Simulation summary

RbW₂O₆ (Fd3̄m) by DFT (PBEsol) → volume 15 Å³ per atom
Ge₃N₄ (germanium nitride) (I4̄3d) by r2SCAN meta-GGA → volume 11 Å³ per atom